Simulation summary

Task: estimate the r2SCAN+rVV10 result for PuCuKSe3 in No. 63.
Answer: mean electron effective mass 9.50 m_e